Calculated properties

PBEsol+SOC run on rhombohedral Ta2PtAl3 in R-3m, No. 166 finished: computed energy band gap = 0.00 eV